Computed values

Task: estimate the DFT-r2SCAN result for NiZr3O in Cmcm (biaxially strained by -0.75% in the (010) plane) (remark: without LO-TO splitting).
Answer: highest phonon wavenumber at q = 0 (without LO–TO splitting) 421 cm^-1